{"compound": "Mo3S4Te2", "space_group": "P3m1, trigonal", "system": "(0001) in-plane biaxial strain of -1%", "method": "HSE06+D3(BJ)", "mean atomic volume [Å³ per atom]": 19}